Ni3CuAl6 in #156, substitutional Au impurity at the Cu site, on 1 of 4 sublattice sites by HSE12s → density of states within about 0.4 eV of the Fermi energy 0.180 states/eV per atom
Y6Ag6Al15Ge in #1 by r2SCAN+SOC → density of states within about 0.4 eV of the Fermi energy 0.361 states/eV per atom
V4Rh4Co in #139, substitutional Au impurity at the Rh site, on 1 of 12 sublattice sites by r²SCAN → density of states within about 0.4 eV of the Fermi energy 1.035 states/eV per atom
Y8BTe4S3 in #166, substitutional C impurity at the S site, on 1 of 6 sublattice sites by GGA-PBEsol → density of states within about 0.4 eV of the Fermi energy 0.333 states/eV per atom
TaNbMoP3 in Amm2, neutral P vacancy (next to 2 Nb and 4 Ta), 30-atom cell by r2SCAN+SOC → density of states within about 0.4 eV of the Fermi energy 0.388 states/eV per atom
Mg3Y3Pt2Al in #157, substitutional La impurity at the Y site, on 1 of 9 sublattice sites by r²SCAN → density of states within about 0.4 eV of the Fermi energy 0.645 states/eV per atom
TiFeCoGa in #216 by HSE → density of states within about 0.4 eV of the Fermi energy 0.013 states/eV per atom
ZrIrSi in #62 by vdW-DF2 → density of states within about 0.4 eV of the Fermi energy 0.548 states/eV per atom
MgY2Cu2 in #127, substitutional Lu impurity at the Y site, x_Lu = 25% by GGA-PBEsol → density of states within about 0.4 eV of the Fermi energy 0.843 states/eV per atom
CaLaRh2 in #123, neutral missing La atom, 32-atom simulation cell by r2SCAN+SOC → density of states within about 0.4 eV of the Fermi energy 0.502 states/eV per atom
Hf3VTe8 in #166 by GAM (remark: doubtful) → density of states within about 0.4 eV of the Fermi energy 0.578 states/eV per atom, max. atomic spin moment m_s 0.000 μB
rock-salt ScN by LDA+SOC → density of states within about 0.4 eV of the Fermi energy 0.043 states/eV per atom
Nb4O5 in P42/nmc, C substituting for O (site 2 of 2), 1 in 20 by BEEF-vdW → density of states within about 0.4 eV of the Fermi energy 0.397 states/eV per atom
Nb5B2As in #69, neutral interstitial H, 32-atom simulation cell by HSE → density of states within about 0.4 eV of the Fermi energy 0.248 states/eV per atom
IrGe4 in #152, substitutional Sc impurity at the Ir site, x_Sc = 16.7% by r²SCAN → density of states within about 0.4 eV of the Fermi energy 0.292 states/eV per atom
Pt6Ni5Al in #12, substitutional Ir impurity at the Pt site (next to 1 Al, 7 Ni and 4 Pt), x_Ir = 16.7% by GGA-PBEsol → density of states within about 0.4 eV of the Fermi energy 1.400 states/eV per atom, degree of spin polarisation around E_F -10.65 %, total magnetic moment per cell 1.784 μB, max. atomic spin moment m_s 0.431 μB
Ag9In5 in #156 by r2SCAN+SOC (remark: doubtful) → density of states within about 0.4 eV of the Fermi energy 0.303 states/eV per atom
Fe6Ga2B in #157 by AM05 → density of states within about 0.4 eV of the Fermi energy 0.736 states/eV per atom, degree of spin polarisation around E_F -44.46 %, max. atomic spin moment m_s 2.417 μB
MoPd12Sn3 in P4/mmm, Sb substituting for Sn (site 1 of 2), 1 in 6 by r2SCAN+rVV10 → density of states within about 0.4 eV of the Fermi energy 0.458 states/eV per atom, degree of spin polarisation around E_F 26.87 %, total magnetic moment per cell 2.849 μB, max. atomic spin moment m_s 1.213 μB
Zr2CoNiSb2 in #43 by r²SCAN → density of states within about 0.4 eV of the Fermi energy 0.459 states/eV per atom
Sc2SbTe in R3m, neutral Sc vacancy (site 1 of 2), 28-atom cell by GGA-PBEsol → density of states within about 0.4 eV of the Fermi energy 0.466 states/eV per atom
CdO in Fm-3m, W substituting for Cd, 1 in 16 by HSE → density of states within about 0.4 eV of the Fermi energy 0.139 states/eV per atom
Ag5Se in #189 by r²SCAN → density of states within about 0.4 eV of the Fermi energy 0.206 states/eV per atom
Mg5Rh6Cu in #12, substitutional Pd impurity at the Rh site (next to 2 Cu, 6 Mg and 6 Rh), on 1 of 12 sublattice sites by HSE03 → density of states within about 0.4 eV of the Fermi energy 0.494 states/eV per atom